We ran r2SCAN+D3(BJ) on triclinic Ga2IClBr4 (P1) and found that its average volume per atom is 29 Å^3/atom. We ran BEEF-vdW on Rb2CdF2Br2 (I4/mmm) and found that its incompressibility is 20 GPa. When tetragonal BaAg2Si2 (I4/mmm) ((110) plane strained biaxially by +1%) is calculated with HSE06 (remark: without LO-TO splitting), the highest-frequency Γ mode without LO–TO splitting is 366 cm^-1. We ran HSE06 on hexagonal barium monoaluminate (BaAl2O4) (P6322) (+1.5% uniaxial strain parallel to [1-100]) and found that its mean ε_trans is -0.398 %. We ran PBEsol on Na2AlInH8 (Amm2) and found that its average volume per atom is 14 Å^3/atom. We ran r2SCAN+SOC on tetragonal Fe2CoGe (P4/mmm) and found that its density of states within about 0.2 eV of the Fermi energy is 0.788 states/eV per atom, its largest atomic spin magnetic moment is 2.664 μB and its largest single-atom μ_orb (magnitude) is 0.066 μB. We ran PBEsol on RbKS (P4/nmm) (remark: without LO-TO splitting) and found that its highest-frequency Γ mode without LO–TO splitting is 199 cm^-1. We ran WC on tetragonal ScGaAl2N4 (P-42m) ((001) plane strained biaxially by +0.5%) and found that its computed direct band gap is 3.277 eV. When Cd2AlPO2 (Cmc21) is calculated with MACE-MPA-0 (machine-learned potential), the arithmetic mean of the Voigt and Reuss shear moduli is 21.13 GPa, the Hill-averaged Young's modulus is 58.92 GPa, the highest phonon frequency at q = 0 for the cell used in the calculation is 629.2 cm^-1, the Voigt-Reuss-Hill Poisson ratio ν_VRH is 0.395, the speed of sound (longitudinal, polycrystalline) is 4.912 km s⁻¹ and the shear sound speed (polycrystalline) is 2.051 km s⁻¹. When Ca2FeCo3Si2P2 (C2) is calculated with PBEsol, the average volume per atom is 14 Å^3/atom. When Ti3Ni (P4/mmm) is calculated with PBEsol, the density of states within about 0.2 eV of the Fermi energy is 1.075 states/eV per atom, the ⟨v_F⟩ is 2.404 10⁵ m/s, the Drude ħω_p (rms average over x, y and z) is 3.682 eV, the unscreened plasma energy in the basal plane is 3.882 eV, the Drude ħω_p (c-axis component) is 3.244 eV and the ρ_0λ averaged over transport directions is 11.07 10⁻¹⁶ Ω m². When rhombohedral LiLaNI (R3m) (at the lattice parameters of LiLaNBr) is calculated with HSE06, the computed band-gap energy is 3.0 eV.